At the r²SCAN level, neutral Ga on the Cr site in cubic CrGa6La2 (Fm-3m, No. 225) (calculated in a cell of 36 atoms) (remark: not the ground state; doubtful) shows a cell spin magnetic moment of 6.486 μ_B. According to MS0, a neutral H interstitial in RbHS (Cmcm) (24-atom cell) has a cell spin magnetic moment of 1 μ_B and a largest local magnetic moment (spin contribution) of 0.485 μ_B. According to r2SCAN+D3(BJ)-ATM, Ti substituting for Bi in LuBiO3 (Pnma) (12.5% Ti) has a cell spin magnetic moment of 1 μ_B and a largest local magnetic moment (spin contribution) of 0.153 μ_B. At the PBEsol level, Ru at the Ge position in tetragonal CdCu2GeSe4 (1 out of 4) (remark: doubtful) shows a cell spin magnetic moment of 0.210 μ_B and a largest local magnetic moment (spin contribution) of 0.073 μ_B. At the PBEsol level, neutral Li on the Zn site in tetragonal GaLiO4Zn2 (I-42m, No. 121) (calculated in a cell of 32 atoms) (remark: doubtful: the moment doesn't fit the electron count, so bands are partly filled on this k-mesh) shows a cell spin magnetic moment of 0.502 μ_B and a largest local magnetic moment (spin contribution) of 0.050 μ_B. According to LDA, Hg at the Sb position in orthorhombic CrSbSe3 (Pnma, No. 62) (1 out of 8) has a cell spin magnetic moment of 23 μ_B and a largest local magnetic moment (spin contribution) of 3.316 μ_B. At the r²SCAN level, Co substituting for Ta in M-type LuTaO4 (C2/c) (1 in 4) shows a cell spin magnetic moment of 2 μ_B and a largest local magnetic moment (spin contribution) of 1.185 μ_B. According to PBEsol, In at the Zr position in monoclinic NNbO3Zr (P21, No. 4) (1 out of 4) has a cell spin magnetic moment of 1 μ_B and a largest local magnetic moment (spin contribution) of 0.507 μ_B. At the r2SCAN+rVV10 level, S substituting for N in H4FeNBr3 (P63) (1 in 4) shows a cell spin magnetic moment of 15 μ_B and a largest local magnetic moment (spin contribution) of 3.533 μ_B. At the BEEF-vdW level, Sr at the La position in fergusonite LaNbO4 (1 out of 4) shows a cell spin magnetic moment of 0.999 μ_B and a largest local magnetic moment (spin contribution) of 0.071 μ_B. At the PBEsol level, Sb at the Se position in rhombohedral H2HfSe (R3m, No. 160) (1 out of 16) (remark: doubtful) shows a cell spin magnetic moment of 0.190 μ_B and a largest local magnetic moment (spin contribution) of 0.035 μ_B. According to HSE06, Cu at the Co position in cubic CoIr7 (Fm-3m, No. 225) (1 out of 4) (remark: doubtful) has a cell spin magnetic moment of 10.47 μ_B. At the MGGAC level, PdSi7O16 (P1) (far pair) shows a cell spin magnetic moment of 3.983 μ_B and a largest local magnetic moment (spin contribution) of 0.941 μ_B. According to PBEsol, Sn at the In position (site 2 of 2) in rhombohedral CrIn2O6Sc (R3, No. 146) (1 out of 8) has a cell spin magnetic moment of 11.07 μ_B and a largest local magnetic moment (spin contribution) of 2.478 μ_B. At the PBEsol level, Si at the S position in tetragonal PtS (P42/mmc, No. 131) (1 out of 16) (remark: doubtful: the moment doesn't fit the electron count, so bands are partly filled on this k-mesh) shows a cell spin magnetic moment of 0.764 μ_B and a largest local magnetic moment (spin contribution) of 0.061 μ_B. At the r2SCAN+D3(BJ) level, Hg at the Ga position (site 2 of 3) in trigonal ordered In0.625Ga0.375Se0.625S0.375 (P3m1, No. 156) (Hg doping level: 11.1%) (remark: doubtful) shows a cell spin magnetic moment of 0.125 μ_B and a largest local magnetic moment (spin contribution) of 0.011 μ_B.